Simulation summary

Task: estimate the DFT-r2SCAN result for Mn diffusion along the coincidence interface of Cu(111) with N-terminated wurtzite AlN(000-1) (matched at 13:9 surface cells, rotated by 13.9°, AlN strained by -2.2% and -2.2%) (remark: this method missed its lab check; an idealized interface; may depend on the cell's width; the cell's two interfaces act on each other across the thin layer).
Answer: energy of the Mn interstitial or interstitialcy above the most stable state of Mn there 0.32 eV